TiMoN (space group P31m) | r²SCAN | lattice constant a 5.120 Å | lattice constant c 4.768 Å | density 7.263 g/cm³ | mean distance to the nearest neighbour 2.068 Å
Fr2KI3 (space group P-3m1) | r²SCAN | lattice constant a 5.372 Å | lattice constant c 13.45 Å | density 4.276 g/cm³ | mean distance to the nearest neighbour 3.781 Å | mean distance from I to its 6 nearest neighbours 3.833 Å
MgSc2Pd3 (space group P4/mmm), +2.4% uniaxial strain along [110] | r²SCAN | lattice constant a 3.308 Å | lattice constant c 9.522 Å | density 6.909 g/cm³ | mean distance to the nearest neighbour 2.792 Å | shortest distance from Mg to its first shell of neighbours 2.781 Å | longest distance from Mg to its first shell of neighbours 3.308 Å
Pt3Ag2Cu (space group P-3m1) | r²SCAN | lattice constant a 2.774 Å | lattice constant c 13.71 Å | density 15.72 g/cm³ | mean distance to the nearest neighbour 2.697 Å
Mg2ZnO3 (space group P3m1), at 3 GPa | r²SCAN | lattice constant a 3.248 Å | lattice constant c 15.16 Å | density 3.883 g/cm³ | mean distance to the nearest neighbour 1.956 Å | shortest distance from Mg to its first shell of neighbours 1.945 Å | longest distance from Mg to its first shell of neighbours 1.973 Å
Er2BiTe (space group R-3m), at 1.5 GPa | GGA-PBEsol | lattice constant a 4.367 Å | lattice constant c 21.44 Å | density 9.442 g/cm³ | mean distance to the nearest neighbour 3.084 Å | shortest distance from Er to its first shell of neighbours 3.078 Å | longest distance from Er to its first shell of neighbours 3.103 Å
Na2ZnSiS2Se2 (space group Fmm2), -1.2% biaxial strain in the (010) plane | r²SCAN | lattice constant a 7.448 Å | lattice constant b 7.810 Å | lattice constant c 13.09 Å | density 3.154 g/cm³ | mean distance to the nearest neighbour 2.340 Å | shortest distance from Si to its first shell of neighbours 2.141 Å
Ca2SnS3 (space group P-3m1) | GGA-PBEsol | lattice constant a 4.012 Å | lattice constant c 9.953 Å | density 3.531 g/cm³ | mean distance to the nearest neighbour 2.836 Å
Rb2CsKAg4S4 (space group C2/m), -1% biaxial strain in the (100) plane | HSE | lattice constant a 21.31 Å | lattice constant b 4.349 Å | lattice constant c 7.565 Å | density 4.561 g/cm³ | mean distance to the nearest neighbour 2.835 Å | shortest distance from S to its first shell of neighbours 2.496 Å
AgSbS (space group Pnma) | r²SCAN | lattice constant a 12.46 Å | lattice constant b 4.233 Å | lattice constant c 6.167 Å | density 5.346 g/cm³ | mean distance to the nearest neighbour 2.473 Å
MgSnO3 (space group P21/m) | HSE | lattice constant a 5.396 Å | lattice constant b 3.236 Å | lattice constant c 7.823 Å | density 4.871 g/cm³ | mean distance to the nearest neighbour 1.994 Å | β of the conventional cell 107.6 °
CaCd2Zn2Te5 (space group R3m), -0.75% uniaxial strain along [0001] | HSE | lattice constant a 4.563 Å | lattice constant c 56.93 Å | density 5.017 g/cm³ | mean distance to the nearest neighbour 2.752 Å | shortest distance from Ca to its first shell of neighbours 2.968 Å | longest distance from Ca to its first shell of neighbours 3.098 Å
NbCrCo (space group Imma), at 12 GPa | r²SCAN | lattice constant a 4.598 Å | lattice constant b 4.843 Å | lattice constant c 6.717 Å | density 9.053 g/cm³ | mean distance to the nearest neighbour 2.464 Å | shortest distance from Cr to its first shell of neighbours 2.299 Å
SnSi5 (space group I-4m2), +3% uniaxial strain along [001] | r²SCAN | lattice constant a 3.938 Å | lattice constant c 17.46 Å | density 3.178 g/cm³ | mean distance to the nearest neighbour 2.419 Å | shortest distance from Sn to its first shell of neighbours 2.566 Å | longest distance from Sn to its first shell of neighbours 2.566 Å
InAl2AsSb2 (space group Cm) | r²SCAN (remark: doubtful: a label or description may not fit the structure that was computed) | lattice constant a 7.508 Å | lattice constant b 4.338 Å
In3Al2P3Sb2 (space group R3m) | r²SCAN | lattice constant a 4.239 Å | lattice constant c 52.25 Å | density 4.502 g/cm³ | mean distance to the nearest neighbour 2.539 Å | shortest distance from Sb to its first shell of neighbours 2.628 Å | longest distance from Sb to its first shell of neighbours 2.814 Å